LaPd2Ga (space group #194), (11-20) facet, 11.0 Å thick film / HSE06 / density of states within about 0.2 eV of the Fermi level: 0.420 states/eV per atom
MgLa3AlS7 (space group #173), Cl substitutional on S (ClS) (site 3 of 3), on 1 of 14 sublattice sites / optB88-vdW (remark: doubtful: it includes the strain energy of another functional's geometry) / substitution energy: 0.7 eV
TaNbCu3Al3 (space group #99) / PBEsol+DMFT / largest lasting moment of a d shell in the paramagnet: 0.248 μB / largest instantaneous moment of a d shell: 1.811 μB
ZrPdSi (space group #189), (10-10) facet, 22.8 Å thick film / r²SCAN / density of states within about 0.2 eV of the Fermi level: 0.465 states/eV per atom
VMoS2TeSe (space group #6) / vdW-DF-cx / density of states within about 0.4 eV of the Fermi level: 0.330 states/eV per atom / spin polarisation near the Fermi level: -25.54 % / largest spin moment on one atom: 0.748 μB
Hg2As3Br (space group #15) / GGA-PBEsol / formation energy: -0.2 eV per atom
Ruddlesden-Popper Ba2ZrO4 (space group #139), (100) facet, 6.3 Å thick film / HSE06 / electron affinity: 1.1 eV
CdI2-type VBr2 (space group #164), 2D form, 1 ML / r2SCAN+D3(BJ)+SOC (remark: not the ground state) / largest spin moment on one atom: 2.687 μB / largest orbital moment on one atom, in size: 0.008 μB
Co8Pt3 (space group #12), (100) facet, 3.9 Å thick film / PBEsol+DMFT / largest lasting moment of a d shell in the paramagnet: 1.815 μB / largest instantaneous moment of a d shell: 1.975 μB
Li3PSO3 (space group Cm) / RPA@r2SCAN (remark: doubtful: it includes the strain energy of another functional's geometry) / energy of mixing from Li3PO4 and Li3PS4 in the I-42m structure: 67.18 meV/atom
SrLaSi4 (space group I-4m2), (100) surface, 6.6 Å film / r²SCAN / surface energy: 1.0 J/m²
TaAg2Cu (space group #123) / EAM (force field) (remark: doubtful: it relaxed to a cell whose proportions differ from the given one's by over 8%) / volume: 16 Å³ per atom
Sc6MnAs2 (space group #189) / HSE06 (remark: doubtful: it includes the strain energy of another functional's geometry) / formation energy: -0.6 eV per atom
Ni5Ga2Sb (space group I4/mmm), neutral Ga-on-Sb antisite, 32-atom cell, from the pure elements / GGA-PBEsol / formation energy: -0.4 eV
ordered MoAs0.5P0.5 (space group #187), W substitutional on Mo (WMo), on 1 of 18 sublattice sites / GGA-PBEsol / density of states within about 0.4 eV of the Fermi level: 0.436 states/eV per atom
Fe4Co5 (space group #139), (100) facet, 8.4 Å thick film / r2SCAN+rVV10 / net magnetic moment: 2.4 μB per atom